First-principles data

Calculations on a surface Zn atom (bonded to 4 O; 1.3 Å below the adsorbate-free surface's top heavy atom; one of 2 alike) beside reacted acetylacetone (enol) (split into C5H7O2 (on Zn) and H (on O)) on ZnO(0001) (wurtzite, hydroxylated, 5.6 bridging OH/nm²) (0.92 nm⁻² coverage) with r2SCAN ΔSCF on r2SCAN+rVV10 geometries (remark: the slab has an unscreened polarization field; other products may be lower) yield a final-state contribution to the Zn 2p3/2 core-level shift relative to the substrate peak of 0.18 eV.